Calculated properties

With r2SCAN+U+rVV10, we obtain for MoMnTeO₆ (#18) a layer electron affinity of 4.76 eV, a layer thickness between outermost nuclei of 7.64 Å, a layer spacing in the crystal of 8.88 Å and a shortest contact between layers of 2.88 Å.

With r2SCAN, we obtain for a neutral Y vacancy defect in Ir₂Y₅ (#15) (site 8f at 0.09 0.38 0.92, Y-rich) a unrelaxed formation energy of 2.76 eV and a change of net moment of 0.0 μB.